DFT results

[HSE06] one added water molecule (whole or as two hydroxyls) in amorphous In-Zn oxide (In:Zn = 1:3), mean over sites beside voids (remark: a learned potential made the glass; not checked against measurements, and a related check on crystals missed; the sites that gave a value needn't be typical): energy as two hydroxyls less that as the whole molecule = -0.43 eV